Computed values

Pd2MgCu3 (space group P4/mmm) was studied in r2SCAN, where its lowest optical phonon at the zone centre (negative if imaginary) equals 96.95 cm⁻¹.
ordered K0.5Na0.5CuSe (space group P-3m1) (biaxially strained by -2% in the (0001) plane) was studied in HSE06, where its lowest optical phonon at the zone centre (negative if imaginary) equals 49.78 cm⁻¹.
PTe (space group I4/mmm) was studied in rVV10, where its lowest optical phonon at the zone centre (negative if imaginary) equals -30.26 cm⁻¹.
Within PBEsol, CaY2O4 (space group Fd-3m) is found to have a lowest optical phonon at the zone centre (negative if imaginary) of 91.50 cm⁻¹, a mean electronic relative permittivity of 3.776, a long-wavelength refractive index (mean over directions) of 1.943 and a birefringence (extraordinary less ordinary index) of 0.000.
Within r2SCAN, ordered Sr5Mg0.5Cd0.5 (space group I4/mmm) (at the lattice parameters of Ca10MgCd) is found to have a lowest optical phonon at the zone centre (negative if imaginary) of 41.48 cm⁻¹.
Within HSE06, ordered HfIn0.5Ga0.5 (space group P4/mmm) is found to have a lowest optical phonon at the zone centre (negative if imaginary) of 81.86 cm⁻¹.
post-perovskite magnesium metagermanate (space group Cmcm) (biaxially strained by -0.5% in the (100) plane) was studied in r2SCAN, where its lowest optical phonon at the zone centre (negative if imaginary) equals 128.4 cm⁻¹, its mean electronic relative permittivity equals 3.641 and its long-wavelength refractive index (mean over directions) equals 1.908. Experimentally, unstrained MgGeO3 (phase not stated) has a refractive index of 1.759 (at 589 nm, greatest principal value).
CuNi2InSb (space group P3m1) was studied in PBEsol, where its lowest optical phonon at the zone centre (negative if imaginary) equals 94.24 cm⁻¹, its resistivity from phonons at 300 K (in the basal plane) equals 8.236 μΩ cm, its resistivity from phonons at 300 K (along c) equals 22.69 μΩ cm, its electron-phonon coupling constant λ equals 0.212 and its electrons' mean free path at 300 K equals 12.84 nm.
Within PET-OMAD-S (machine-learned potential), Ga4BSb5 (space group Imm2) is found to have a lowest optical phonon at the zone centre (negative if imaginary) of 43.72 cm⁻¹, a mean lattice thermal conductivity at 300 K of 15.82 W/(m K) and a mean lattice thermal conductivity at 300 K with a single isotope of each element of 16.07 W/(m K).
Within r2SCAN, hcp Co (space group P63/mmc) (remark: doubtful: the result may have an error that comes from the set-up or the analysis) is found to have a lowest optical phonon at the zone centre (negative if imaginary) of -279.1 cm⁻¹.
CdZn2STe2 (space group C222) was studied in PET-OMAD-S (machine-learned potential), where its lowest optical phonon at the zone centre (negative if imaginary) equals 21.34 cm⁻¹.
KIrS2 (space group R3m) was studied in PET-OMAD-S+D3(BJ) (machine-learned potential), where its lowest optical phonon at the zone centre (negative if imaginary) equals 120.0 cm⁻¹.